Sn2SeTe (R-3m), (11-20) surface, 6.5 Å film
functional: HSEsol
remark: doubtful: the step to a band edge, which was taken from another method's bands, may not hold here
work function: 4.6 eV

(11-20)-oriented MnFe2Co surface (#156), 4.9 Å thin film
functional: GGA-PBEsol
remark: doubtful: the cells may differ in a second way, such as a distortion that only some of them made, so their differences needn't come from the stated change
work function: 4.6 eV

(110)-oriented ZnPb surface (#221), 12.9 Å thin film
functional: r2SCAN meta-GGA
work function: 3.9 eV

C54 TiSi2 (Fddd), (100) surface, 4.8 Å film
functional: r2SCAN meta-GGA
work function: 3.9 eV
measured: TiSi2 (Fddd): work function 3.95 eV

(001)-oriented BaSi surface (#63), 10.2 Å thin film
functional: GGA-PBE
work function: 2.5 eV

NbSSe, Bi on the Se site in a sheet, 1-in-12 replacement
functional: GGA-PBEsol
remark: doubtful
work function: 5.3 eV

(11-20)-oriented HfAl surface (#187), 9.2 Å thin film
functional: GGA-PBEsol
work function: 3.3 eV

Cd (Fm-3m), (001) surface, 13.5 Å film
functional: revPBE+D3(BJ)
work function: 4.0 eV
measured: Cd (hexagonal close packed, P63/mmc): work function 4.22 eV

PtCuAl4 (I422), (100) surface, 9.1 Å film
functional: GGA-PBEsol
work function: 4.2 eV

(100)-oriented LaSn2 surface (#65), 6.8 Å thin film
functional: GGA-PBEsol
work function: 3.7 eV

(100)-oriented FeCoPd surface (#107), 5.6 Å thin film
functional: GGA-PBE
work function: 4.6 eV

ZrSnS4, Ga on the Sn site in a sheet, 25% Ga doping
functional: GGA-PBE
work function: 6.7 eV

CoFe, (010)-oriented slab, ~8 Å thick ({110} of the parent cubic lattice), outermost Fe replaced by Mn
functional: GGA-PBE
work function: 4.6 eV

NiAl2 (Immm), (001) surface, 4.0 Å film
functional: DFT-LDA
work function: 4.0 eV

BiAs, (100)-oriented slab, approximately 11 Å thick
functional: r2SCAN meta-GGA
work function: 4.4 eV

NiFe (C2/m), (100) surface, 12.3 Å film
functional: GGA-PBE
work function: 4.9 eV